DFT results

r2SCAN meta-GGA run on Cd5Se4S (space group I-4), temperature: 300 finished: maximum directional lattice thermal conductivity at room temperature from the Boltzmann transport equation with r2SCAN = 7.93 W/(m K), isotopically pure average lattice thermal conductivity at room temperature (r2SCAN, BTE) = 7.51 W/(m K), four-phonon scattering fraction for heat-carrying modes at room temperature from the Boltzmann transport equation with r2SCAN = 37.5 %, phonon mean free path at 50% cumulative lattice thermal conductivity at room temperature (BTE, r2SCAN) = 241.1 nm, κL along a at room temperature (BTE, r2SCAN) = 7.93 W/(m K), lattice thermal cond. κ_latt ∥ b (T = 300 K, r2SCAN, Boltzmann eq.) = 7.93 W/(m K)
r2SCAN meta-GGA run on HgZn2Te3 (mercury zinc telluride) (space group Cc, #9) finished: maximum directional lattice thermal conductivity at room temperature from the Boltzmann transport equation with r2SCAN = 1.97 W/(m K)